Computed values

When ordered PtSnMo0.5W0.5S6 [C2] is calculated with PBE0 (remark: doubtful: it includes the strain energy of another functional's geometry), the alloy formation enthalpy from the P312 parent compounds PtSnMoS6 and PtSnWS6 is -1.028 meV per atom.